Calculated properties

Q: What does DFT-r2SCAN give for the (101) surface of tetragonal Na₁₄Tl intermetallic in #136?
A: The surface energy is 0.24 J/m^2.

Q: What does DFT-r2SCAN give for triclinic Ca₇Ge₉O₂₄ in #1?
A: The bulk modulus K is 118 GPa.